1. TlSnGaF6 [#143], point defect Ag_Sn, substituted fraction x = 1/6: DD-PBE0 calculated HOMO-LUMO gap 3.656 eV, net spin magnetization integrated over the cell 1 Bohr magnetons, maximum local spin moment 0.247 Bohr magnetons
2. SrNi4Ga2(1 0 1) slab [#140], 10.5 Å thick: r2SCAN average DOS within approximately ±0.2 eV of the Fermi level 0.722 states/eV per atom
3. ScInMnSe3 [Cmcm], Pb substituting for In, 1 in 6: PBEsol (remark: not the ground state) average DOS within approximately ±0.4 eV of the Fermi level 0.331 states/eV per atom, spin polarisation near the Fermi level -42.42 %, net spin magnetization integrated over the cell 27.59 Bohr magnetons, maximum local spin moment 3.827 Bohr magnetons
4. In6AlAs6Sb [#8], point defect Si_As (site 2 of 6), substituted fraction x = 1/18: LDA (remark: doubtful: it includes the strain energy of another functional's geometry) substitution energy 1.32 eV
5. BeLa3AlS7 [#173], point defect Bi_S (site 1 of 3), substituted fraction x = 1/28: optB86b-vdW net spin magnetization integrated over the cell 1.002 Bohr magnetons, maximum local spin moment 0.308 Bohr magnetons
6. Sr8AuP5 [#82], point defect As_P (site 2 of 2), substituted fraction x = 1/10: SG4 substitution energy -0.12 eV
7. CsBi2F7(1 0 0) slab [#65], 10.9 Å thick: r2SCAN VBM depth below vacuum 6.87 eV
8. Ca2O2Cl3(0 1 0) slab [#12], 10.0 Å thick: r2SCAN average nearest-neighbor distance ⟨dNN⟩ 2.207 angstrom, film thickness (nucleus to nucleus) 9.294 angstrom, separation of the closest pair of atoms 1.316 angstrom